First-principles data

* bare Ir(111), surface Ir atom (bonded to H and 9 Ir; 0.1 Å above the adsorbate-free surface's top heavy atom) beside reacted Ru(EtCp)2 (split into C14H17Ru (on Ir) and H (on Ir)), coverage 0.98 per nm²: PBEsol ΔSCF on r2SCAN+rVV10 geometries (remark: its lab check passed, but had no case like this; other products may be lower) Fermi-referenced Ir 4f7/2 XPS binding energy calibrated to a single measured peak 60.60 eV, Ir 4f7/2 CLS relative to the substrate component -0.21 eV